Simulation summary

formula	space group	theory	result
SrIrInGa	R3m	DFT-r2SCAN	orbital-resolved DOS at E_F for Sr 4d (eV⁻¹ per Sr atom) 0.25; orbital-resolved DOS at E_F for Ir 5d (eV⁻¹ per Ir atom) 0.38; orbital-resolved DOS at E_F for In 5s (eV⁻¹ per In atom) 0.029; orbital-resolved DOS at E_F for In 5p (eV⁻¹ per In atom) 0.29; orbital-resolved DOS at E_F for Ga 4s (eV⁻¹ per Ga atom) 0.025; orbital-resolved DOS at E_F for Ga 4p (eV⁻¹ per Ga atom) 0.31
Zr2MnFe	P4/mmm	DFT-r2SCAN	orbital-resolved DOS at E_F for Zr 4d (eV⁻¹ per Zr atom) 0.85; orbital-resolved DOS at E_F for Mn 3d (eV⁻¹ per Mn atom) 1.22; orbital-resolved DOS at E_F for Fe 3d (eV⁻¹ per Fe atom) 0.82
WPd12	Im-3	DFT-r2SCAN	orbital-resolved DOS at E_F for W 5d (eV⁻¹ per W atom) 0.29; orbital-resolved DOS at E_F for Pd 4d (eV⁻¹ per Pd atom) 0.73
YPdCu	P-6m2	DFT-r2SCAN	orbital-resolved DOS at E_F for Y 4d (eV⁻¹ per Y atom) 0.87; orbital-resolved DOS at E_F for Pd 4d (eV⁻¹ per Pd atom) 0.16; orbital-resolved DOS at E_F for Cu 3d (eV⁻¹ per Cu atom) 0.079